DFT results

Within DFT (r2SCAN), Sc3SnN2 (P6_3/mmc) is found to have a formation energy from the elements of -1.7 eV per atom.
Cr3B4 (Immm) was studied in DFT (r2SCAN), where its formation energy from the elements equals -0.4 eV per atom. Measurements on it find a formation enthalpy of -281.2 kJ/mol (orthorhombic, 298 K).
LaPt3Al2 (P6/mmm) was studied in DFT (r2SCAN), where its formation energy from the elements equals -1.2 eV per atom.
CuMg3O4 (I4/mmm) was studied in DFT (r2SCAN), where its formation energy from the elements equals -2.4 eV per atom.
Ba8Mn8O21 (Pm) was studied in DFT (r2SCAN), where its formation energy from the elements equals -2.6 eV per atom.
Within DFT (r2SCAN), V5GaC2 (Immm) is found to have a formation energy from the elements of -0.5 eV per atom.
ErPtGa (Pnma) was studied in DFT (r2SCAN), where its formation energy from the elements equals -1.2 eV per atom.
Within DFT (r2SCAN), Sc3NiGe3 (C2/m) is found to have a formation energy from the elements of -0.9 eV per atom.
Within r2SCAN+U, Sr2PbV2O8 (R3m) is found to have a formation energy from the elements of -2.7 eV per atom.
Within DFT (r2SCAN), CaY2O (R-3m) is found to have a formation energy from the elements of -1.4 eV per atom.
Within r2SCAN+U, Ba16Co15VO48 (P-1) is found to have a formation energy from the elements of -2.0 eV per atom.
Within r2SCAN+U, PbCu32Hg15O64 (I-4) is found to have a formation energy from the elements of -0.6 eV per atom.